DFT results

- a-InGaZnO4 (cooling rate 3 K/ps), Zn atom (bonded to 5 O at 1.97 to 2.34 Å), defect-free, quenched sample 7: r²SCAN (remark: such values missed their lab check; a learned potential made the glass) ⁶⁷Zn quadrupole coupling C_Q (eQV_zz/h) 8.2 MHz, quadrupolar asymmetry parameter η_Q 0.65